1. the reaction 5 Mo(C6H6)2(g) + Si3H8(g) → Mo5Si3(s) + 10 C6H6(g) + 4 H2(g): rev-vdW-DF2 (remark: this method missed its lab check, putting depositions too far uphill) electronic reaction energy -11.18 eV, reaction free energy with each gas at 1 bar (200 °C) -16.45 eV, reaction free energy with each gas at 1 bar (300 °C) -17.52 eV, reaction free energy with each gas at 1 bar (400 °C) -18.58 eV
2. reaction Mo((CH3)3CN)2(N(CH3)2)2(g) + 8/3 SiH3Cl(g) → MoSi2(s) + 2/3 SiCl4(g) + 2 CH3C(CH2)CH3(g) + 2 CH3NCH2(g) + 6 H2(g) + N2(g): rev-vdW-DF2 (remark: this method missed its lab check, putting depositions too far uphill) electronic reaction energy 2.07 eV, reaction free energy with each gas at 1 bar (200 °C) -3.77 eV, reaction free energy with each gas at 1 bar (300 °C) -4.80 eV, reaction free energy with each gas at 1 bar (400 °C) -5.84 eV
3. reaction CoCp(CO)2(g) + 12 N2O(g) → Co(s) + 7 CO2(g) + 5/2 H2(g) + 12 N2(g): r²SCAN+rVV10//rev-vdW-DF2 (remark: this method missed its lab check, putting depositions too far uphill) electronic reaction energy -29.72 eV, reaction free energy with each gas at 1 bar (200 °C) -36.22 eV, reaction free energy with each gas at 1 bar (300 °C) -37.38 eV, reaction free energy with each gas at 1 bar (400 °C) -38.57 eV
4. overall reaction PtF6(g) + 3 CH3CH2OH(g) → Pt(s) + 3 CH3CHO(g) + 6 HF(g): r²SCAN+rVV10//rev-vdW-DF2 (remark: this method missed its lab check, putting depositions too far uphill) electronic reaction energy -5.69 eV, reaction free energy with each gas at 1 bar (200 °C) -9.55 eV, reaction free energy with each gas at 1 bar (300 °C) -10.26 eV, reaction free energy with each gas at 1 bar (400 °C) -10.98 eV